Calculated properties

[GGA-PBEsol] TiSi2-type RuAl₂, Zr_Al center, site fraction 1/16: ΔE_sub = 1.76 eV
[HSE] Ti3Ni5 (P4/mmm), (110) surface, 10.8 Å film: WF = 4.10 eV
[HSE] Fe₄Pt₂Pd₂Ni(1 0 0) surface (C2/m), 21.5 Å thick layer: magnetic moment per atom = 1.72 μB per atom
[HISS] perovskite CaPbO₃(0 0 1) surface, 11.3 Å thick layer: theoretical bandgap energy = 2.08 eV
[r²SCAN] Mg₃Rh₂Zn₄(1 0 0) surface (C2/m), 12.5 Å thick layer: theoretical bandgap energy = 0.00 eV
[BLYP] V2MoCr (Fm-3m), Mn substituting for Mo, 1 in 8 (remark: doubtful: it includes the strain energy of another functional's geometry): ΔE_sub = -0.34 eV
[GGA-PBEsol] RuCu₃Al₄ (P4/mmm), Si_Al center, site fraction 1/16: ΔE_sub = 0.56 eV
[r²SCAN] IrPt₃Sb₈ (R-3), V_Pt⁰ center, 24-atom host supercell: avg. 1NN radial relaxation around the defect (+ outward, − inward) = -0.026 Å, maximum host-atom displacement = 0.123 Å